formula; system; method; remark; initial-state ΔBE(O 1s) vs. the O mean in the defect-free film [eV]; O 1s binding energy shift in the initial-state approximation, relative to the same atom without the defect [eV]
a-InGaZnO4 cooled at a rate of 3 × 10¹² K/s; "O atom (bonded to 1 In, 1 Ga and 1 Zn; 2.66 Å from the defect) at interstitial H (charge -1; as a hydroxyl; nearest metals Zn at 2.4 Å, Ga at 2.5 Å, In at 2.6 Å, In at 2.7 Å and Zn at 3.0 Å)"; r²SCAN; "not checked against measurements; a learned potential made the glass; it may ionize in a larger cell; metals trap two of the electrons, and in HSE06 such forms are almost never as stable as charge +1; includes a lasting rearrangement of the glass; without the cell's charged background, about 0.2 eV higher per unit of positive charge; with the core hole its sign may differ"; 0.58; 0.31